## GdTa7O19 [P-6c2]
r²SCAN results
magnetic moment on the gadolinium atom: 6.90 Bohr magnetons

## PuNiIr [Imma]
r²SCAN results
magnetic moment on the plutonium atom: 4.85 Bohr magnetons
magnetic moment on the nickel atom: -0.27 Bohr magnetons
magnetic moment on the iridium atom: -0.24 Bohr magnetons

## NiCu4 [R-3m]
r²SCAN results
magnetic moment on the nickel atom: 0.42 Bohr magnetons

## Ba₈Pd₃Cu [R3̄m]
r²SCAN+rVV10 results
magnetic moment on the copper atom: -0.03 Bohr magnetons

## TiTaMn [Imma]
r²SCAN results
magnetic moment on the titanium atom: -0.74 Bohr magnetons
magnetic moment on the tantalum atom: -0.31 Bohr magnetons
magnetic moment on the manganese atom: 2.02 Bohr magnetons

## K₄Ce₃TiS₈ [R3̄m]
r²SCAN+rVV10 results
magnetic moment on the cerium atom: 0.98 Bohr magnetons
magnetic moment on the titanium atom: 0.86 Bohr magnetons

## RbCa2NpBr8 [P2/m]
r²SCAN+U results
magnetic moment on the neptunium atom: 3.78 Bohr magnetons

## ZrCoRu₂C [P4/mmm]
r²SCAN results
magnetic moment on the zirconium atom: -0.11 Bohr magnetons
magnetic moment on the cobalt atom: 1.10 Bohr magnetons
magnetic moment on the ruthenium atom: 0.15 Bohr magnetons

## Li₃GdI₂Br₄ [C2]
r²SCAN+rVV10 results
magnetic moment on the gadolinium atom: 6.97 Bohr magnetons

## PbMnBr6 [P-31m]
r²SCAN+U+rVV10 results
magnetic moment on the manganese atom: 3.60 Bohr magnetons
magnetic moment on the bromine atom: -0.10 Bohr magnetons

## EuAsO₄ [I4₁/amd]
r²SCAN results
magnetic moment on the europium atom: 5.93 Bohr magnetons

## PbNp₂Br₈ [C2/m]
r²SCAN+rVV10 results
magnetic moment on the neptunium atom: 3.77 Bohr magnetons

## LiAc2PdO6 [P21/c]
r²SCAN results
magnetic moment on the palladium atom: 0.29 Bohr magnetons

## CsYbGaS₃ [Cmcm]
r²SCAN+rVV10 results
magnetic moment on the ytterbium atom: 0.16 Bohr magnetons

## La₂₁Mn₈Si₇C₁₂ [Fm3̄m]
r²SCAN results
magnetic moment on the manganese atom: 1.75 Bohr magnetons
magnetic moment on the carbon atom: -0.12 Bohr magnetons

## La₃ScSn₂ [Immm]
r²SCAN results
magnetic moment on the scandium atom: 0.42 Bohr magnetons
magnetic moment on the tin atom: -0.06 Bohr magnetons

## Na₂SrPaF₈ [I4̄m2]
r²SCAN results
magnetic moment on the protactinium atom: 0.83 Bohr magnetons

## FrEuW2O8 [C2/c]
r²SCAN+U results
magnetic moment on the europium atom: 5.98 Bohr magnetons

## C₉H₁₂CuN₄O₆ [P1̄]
r²SCAN+rVV10 results
magnetic moment on the copper atom: 0.68 Bohr magnetons

## SrAgCdF6 [C2]
r²SCAN results
magnetic moment on the silver atom: 0.59 Bohr magnetons

## Cs3VBr7 [P4/mbm]
r²SCAN+U+rVV10 results
magnetic moment on the vanadium atom: 1.08 Bohr magnetons

## NbMo3Fe8 [P3m1]
r²SCAN results
magnetic moment on the niobium atom: -0.23 Bohr magnetons

## Tl₃Ce₃VSe₈ [R3̄m]
r²SCAN+rVV10 results
magnetic moment on the cerium atom: 0.75 Bohr magnetons
magnetic moment on the vanadium atom: 1.87 Bohr magnetons

## Ba₄Bi₃CuO₁₂ [I4/mmm]
r²SCAN+U results
magnetic moment on the copper atom: 0.51 Bohr magnetons